With GGA-PBEsol, we obtain for M-carbon (C) a lowest optical phonon at the zone centre (negative if imaginary) of 475.4 cm⁻¹.